DFT results

With r2SCAN+rVV10, we obtain for a sheet of TaS2 (two layers, parallel, S over S) a vacuum work function of 5.15 eV.